Calculated properties

With PBE0-D3(BJ)//ωB97X-D3(BJ), we obtain for Co(CH2CHCH2)(CO)3 + (CH3)3CNH2 → Co((CH3)3CNH)(CO)3 + CH3CHCH2 (protonolysis, gas phase) (remark: the same calculation in ωB97M-V missed its lab check on activation energies) an activation enthalpy at 298 K (from separated reactants, triplet path) of 123.8 kJ/mol.